DFT results

According to r2SCAN+U, rhombohedral La$_{2}$MgO$_{6}$V (space group R-3) has a m(V) of 0.79 μB.